Calculated properties

crystal, symmetry, functional, 3d orbital population per Sc atom (occupied states), band center ε_3d − EF of occupied Sc states [eV], 3d orbital population per Co atom (occupied states), band center ε_3d − EF of occupied Co states [eV], 4s orbital population per Ga atom (occupied states), band center ε_4s − EF of occupied Ga states [eV]
Sc₃Co₂Ga₉, "Immm, No. 71", DFT (r2SCAN), 1.9, -2.16, 8.0, -1.86, 1.0, -7.47